Computed values

Calculations on the band of the Mo-O stretch of O bonded to Al and Mo (one mode per cell) at the reacting site after the step O-H* + MoF6 → O-MoF5* + HF on OH-terminated α-Al2O3(0001) with 15.3 bridging OH nm⁻² (cell area 1.4 nm²) with DFT-PBEsol (remark: not checked against measurements; the product may have lower forms) yield an out-of-plane IR intensity per cell of 160 km/mol. With r2SCAN+rVV10, we obtain for bis(ethylcyclopentadienyl)ruthenium adsorbed on a full inhibitor layer of (dimethylamino)trimethylsilane (bound by SiMe3(NMe2) + H* → SiC3H9* + C2H7N; 2.0 per nm²) on β-Si3N4(0001) with 6.0 × 10¹⁴ cm⁻² OH and 6.0 × 10¹⁴ cm⁻² NH (1.50 nm² supercell) (remark: the slab has a lower form) a minimum Ru(molecule)–H(inhibitor) distance of 3.13 Å, a Ru height of the precursor above the pristine layer's top heavy atom of 3.5 Å and a sum of the Bader net atomic charges over the adsorbed molecule of 0.01 e. With DFT (LDA), we obtain for Si-substituted wurtzite GaN (cation-site fraction 18.8%) with compensating cation vacancies (cation-site fraction 6.25%) (fully relaxed, single Ga36Si9N48 SQS) (remark: not checked against measurements) a c-axis longitudinal acoustic velocity with piezoelectric stiffening of 8.26 km s⁻¹. With r2SCAN+rVV10, we obtain for Ca/Si co-substituted wurtzite AlN with cation-site fractions of 25% Ca and 25% Si (σ = 0, Al24Ca12Si12N48 SQS (one configuration), lowest path found for P reversal of 48 f.u., no constraint on the path) a volume per cation at the transition state of 23.21 Å³, a transition-state c/a ratio of 1.556 and a calculated energy band gap (at the transition state) of 2.69 eV. Calculations on the band of the O-H stretch of weakly hydrogen-bonded OH bonded to three Mg (3 modes per cell) at the reacting site after the step O-H* + HfCl4 → O-HfCl3* + HCl on hydroxylated MgO(111), with 13.1 bridging OH per nm² (0.9 nm² cell) with DFT-PBEsol (remark: not checked against measurements; the product may have lower forms) yield an out-of-plane IR intensity per cell of 300 km/mol. With HSE06 (relaxed in HSE06), we obtain for fluorine substituting for oxygen in amorphous indium gallium oxide with In:Ga = 1:5 (O site, d(Ga–O) = 1.82, 1.85 Å and d(In–O) = 2.13 Å in the defect-free cell) (remark: a learned potential made the glass; not checked against measurements; one site in one model) an energy change on filling the oxygen vacancy from ½F2 (charge 0 before and +1 after, Fermi level at the conduction band edge, negative if favourable) of -3.89 eV and an energy change on filling the oxygen vacancy from ½F2 (charge +2 before and +1 after, Fermi level at the conduction band edge, negative if favourable) of -5.83 eV. Calculations on an O atom (bonded to 4 Zn; 2.58 Å from the defect) at an O vacancy holding one H (charge +1; as H on metal; the missing O was bonded to 1 Ga and 2 Zn; nearest metals Zn at 1.9 Å, Zn at 2.1 Å, Ga at 2.1 Å, Zn at 2.8 Å and In at 3.3 Å) in amorphous InGaZnO4 with LAK on r2SCAN geometries (remark: such values missed their lab check; a learned potential made the glass; includes a lasting rearrangement of the glass) yield a C_Q(¹⁷O) of -1.76 MHz. Calculations on an O atom (bonded to 2 In and 2 Zn at 1.95 to 2.19 Å) in amorphous indium zinc oxide with an atomic In:Zn ratio of 5:1 (quenched sample no. 2, free of defects) with DFT (r2SCAN) (remark: such values missed their lab check; a learned potential made the glass) yield a C_Q(¹⁷O) of 2.27 MHz and an asymmetry ηQ of the quadrupole coupling tensor of 0.22. Calculations on coherently strained Os on V(100) with DFT-PBEsol (remark: the same calculation in r2SCAN+rVV10 missed its lab check on wetting) yield a formation energy per atom of monolayer 1 relative to the unstrained bulk metal (negative = wetting) of -0.29 eV, an incremental formation energy per atom of layer 2 vs. unstrained bulk metal of 1.10 eV, an incremental formation energy per atom of layer 3 vs. unstrained bulk metal of 0.40 eV, an energy per unit area to cover the bare substrate with one monolayer taken from the bulk metal of -0.53 J m-2, a binding energy per atom of the first monolayer relative to free atoms (positive = bound) of 9.75 eV and an energy change per atom on swapping the first monolayer with the substrate's outermost layer of -0.37 eV. With hybrid DFT (HSE06), we obtain for a B_Si center in alpha-quartz SiO2 in P3221, trigonal (energetically preferred configuration in each charge state) (remark: the supercell may bias an open shell's anisotropy; not checked against measurements) a thermodynamic transition level ε(0/-1) relative to the valence band maximum at a hydrostatic volumetric strain of -1.5% of 1.932 eV, a thermodynamic transition level ε(0/-1) relative to the valence band maximum at a hydrostatic volumetric strain of +1.5% of 1.981 eV, a CTL (0/-1) referenced to the valence band edge, -2% in-plane biaxial strain on (001) of 1.916 eV, a CTL (0/-1) referenced to the valence band edge, +2% in-plane biaxial strain on (001) of 1.986 eV, an ε(0/-1) − E_VBM for the lowest-energy orientation under [100] uniaxial stress at -1% strain of 1.969 eV and an ε(0/-1) − E_VBM for the lowest-energy orientation under [100] uniaxial stress at +1% strain of 1.964 eV. With r2SCAN+rVV10//rev-vdW-DF2, we obtain for the reaction Sc(C2H5)Cp2* + H* → ScCp2* + C2H6* on Al/Sc-terminated Al3Sc(111) (remark: the same calculation in rev-vdW-DF2 missed its lab check) an activation energy relative to the separately adsorbed reactants of 1.09 eV. With RPBE//rev-vdW-DF2, we obtain for the reaction Ru(cyclo[C(CHCH3)CHCHCHCH])(dmpd)* → Ru(dmpd)* + cyclo[C(CHCH3)CHCHCHCH]* on Ru(0001) (dmpd: 2,4-dimethylpentadienyl) (remark: the barrier may be far too high, as the path may not begin at the reactant's lowest pose) an activation energy from the adsorbed reactant of 0.28 eV. Calculations on Ga on Ti's site in tetragonal BaTiO3 in P4mm with hybrid DFT (HSE06) (remark: the perfect host is probably unstable at 0 K; not checked against measurements) yield a most positive stable charge state of 1 e and a lowest stable net charge of -1 e. With LAK + defect scattering theory, we obtain for Ag on Ni's site in NiSi in Pnma (remark: not checked against measurements) an isotropic average of the dilute-limit defect resistivity per at.% of 2.12 μΩ cm per at.%. With r2SCAN+rVV10, we obtain for perovskite SrSnO3 ((001) film at +1% biaxial strain, space group Pnma) (remark: not checked against measurements) an O weight at the valence band maximum (VBM) of 0.95, a normalised weight w_O at the conduction band edge of 0.50 and a normalised weight w_Sn at the conduction band edge of 0.46. With ωB97M-V//ωB97X-D3(BJ), we obtain for gaseous BHF2 (name: difluoroborane) a vertical IP of 14.21 eV. Calculations on N(CH3)2 adsorbed on Si/Ti-terminated C54-TiSi2(131) (axes a < b < c) with rev-vdW-DF2 yield a q_Bader(ads) of -0.44 e, a Δφ on adsorption at 1.11 nm² per adsorbate of -0.20 eV and an ω_max of the adsorbate (harmonic) of 3010 1/cm. Calculations on erbium-doped HfO2 in the polar Pca2_1 phase, Er on 12.5% of cation sites with compensating V_O on 3.12% of O sites (fully relaxed, one Hf28Er4O62 SQS, uniform shift-across (SA) switching path through Pbcm, O passing through the cation planes) with r2SCAN+rVV10 yield a mean anion travel with respect to the cation sublattice of 0.753 Å and an effective charge of an anion over its travel of -2.02 e. Calculations on vacant O site in amorphous In–Ga–Zn oxide (In:Ga:Zn = 2:1:2) with DD-PBE0 (remark: a learned potential made the glass; not checked against measurements) yield a site-to-site standard deviation of the minimum single-hop vacancy migration barrier, q = +2 of 0.30 eV. With rev-vdW-DF2//r2SCAN+rVV10, we obtain for the ligand transfer O* + COF2 → O-COF* + F*, which hands F to a top In atom (originally bonded to 5 O) on bare bixbyite In2O3(111) (1.78 nm² cell) (remark: not checked against measurements; the ligand ends on another atom) a product energy relative to the isolated reactants, at the most favourable site found of -2.17 eV. Calculations on an O atom (bonded to 2 In and 1 Zn at 1.86 to 2.07 Å) in a-In–Ga–Zn–O with cation ratio In:Ga:Zn = 5:1:3 (quenched sample no. 4, free of defects) with LAK on r2SCAN geometries (remark: such values missed their lab check; a learned potential made the glass) yield a C_Q(¹⁷O) of 3.66 MHz. Calculations on Pd replacing Mo at a stacking fault with (110) fault plane in molybdenum silicide (MoSi2) in I4/mmm, tetragonal (R = 1/4[1-11]) with DFT (r2SCAN) (remark: not checked against measurements) yield a ΔE_seg (site adjacent to the fault plane, nearest position, negative = segregation favored) of 0.541 eV and an E_seg at the most stable site near the fault, negative for binding of -0.079 eV. With r2SCAN-D4//ωB97X-D3(BJ), we obtain for the electron-induced heterolytic cleavage InH3(C2H4) → InH2(C2H4)⁺ + H⁻ in the gas phase (remark: not checked against measurements) a thermochemical threshold Eth(0 K) of 8.42 eV. Calculations on the reaction SiH3(g) + H* → SiH4(g) (abstraction by a radical) at a surface Si atom at a step's edge on H-covered 4H-SiC(000-1) with bilayer steps (2.62 nm² cell) with RPBE//r2SCAN+rVV10 (remark: not checked against measurements) yield a binding energy before reaction (negative if bound) of 0.09 eV, a reaction energy after desorption of the gaseous product, relative to the separated reactants of -0.20 eV, a reaction energy ΔE, separated reactants → adsorbed products (before desorption) of -0.10 eV and a desorption energy of the gas-phase product of -0.10 eV. Calculations on [Cu(C6H5O7)(OH)(H2O)]²⁻(aq) (distorted square pyramidal, doublet, ligand bound by 1 alcohol OH and 2 carboxyl O, protonated at coordinated alcohol O; ligand, in any protonation state: citrate) with B3LYP-D4/C-PCM with no outer waters yield a shortest Cu–O bond distance to the ligand's carboxyl O of 1.980 Å, a max r(Cu–O) for bound carboxyl O of 2.011 Å, a bond length from Cu to the ligand's alcohol OH of 2.283 Å, a Cu–O distance to the hydroxido ligand of 1.896 Å and a d(Cu–OH2) of 2.085 Å. With HSE06 on r2SCAN geometries, we obtain for an O atom (bonded to 1 In, 2 Ga and 1 Zn at 1.86 to 2.24 Å) in amorphous In-Ga-Zn oxide (In:Ga:Zn = 2:2:1) (defect-free, quenched sample 1) (remark: such values missed their lab check; a learned potential made the glass) a C_Q(¹⁷O) of 3.44 MHz. Calculations on zirconium ruthenium phosphide (ZrRuP) in Pnma, orthorhombic (r2SCAN cell and atomic positions, with c > a > b) with DFT-PBEsol yield an average Fermi velocity of 2.90 ×10⁵ m/s. With HSE06 ΔSCF on r2SCAN+rVV10 geometries, we obtain for a Hf atom (in C3H9HfO3; bonded to 3 O, and to Si of the surface) of the adsorbed product of the step Si-H* + Hf(OMe)4 → Si-Hf(OMe)3* + MeOH on H-terminated Si(100)-(2×1) (one H per dimer atom) (areal coverage of 0.85 per square nanometer) (remark: not checked against measurements; the product may have lower forms; less sure, as electrons probably drifted into a level that the hole pulls down; less sure for a transition metal in a compound) a core-level Hf 4f7/2 binding-energy shift (relative to Hf bonded to 4 O in gaseous Hf(OMe)4) of -0.74 eV. With r2SCAN + a Boltzmann size-effect model, we obtain for S-Al2CuMg (J ⟂ [10-1] within the (101) surface plane, single crystal, Fuchs-Sondheimer-type diffuse surfaces with p = 0) (remark: not checked against measurements; its bulk resistivity comes from a calculation that missed its lab check) a resistivity at 295 K for a film thickness of 5 nm of 23.3 μΩ-cm, a resistivity at 295 K for a film thickness of 10 nm of 16.5 μΩ-cm and a resistivity at 295 K for a film thickness of 20 nm of 12.7 μΩ-cm. Calculations on a full inhibitor layer of benzotriazole (bound by benzotriazole → C6H4N3* + ½ H2) on bare copper(111) (4.7 molecules per nm² in a 1.48 nm² surface cell) with optB88-vdW//r2SCAN+rVV10 (remark: r2SCAN+rVV10 missed its lab check on layers' densities and losses) yield a mean energy of reaction per molecule of -1.11 eV and a ΔE for re-adding the most weakly bound molecule to the layer of -0.89 eV. With optB88-vdW//rev-vdW-DF2, we obtain for the conversion of adsorbed Ir(CH2CHCH2)3 and adsorbed oxygen into adsorbed Ir(CH2CHCH2)2 and adsorbed CH2CH(CH2)O on Ir(111) (remark: this method puts whole depositions too far uphill) an energy of reaction with all species adsorbed separately of -2.67 eV. Calculations on a free-standing (110) film of 2 cation layers cut from tetragonal (P42/nmc) ZrO2 (indexed on a 3.6 × 3.6 × 5.2 Å cell, bare, held to its symmetry) with r2SCAN+rVV10 (remark: not checked against measurements; keeps its phase only while its symmetry is held) yield an average bond length of 2-fold coordinated surface O of 2.02 Å and an average Bader charge on surface O atoms bonded to 2 cations of -1.24 e.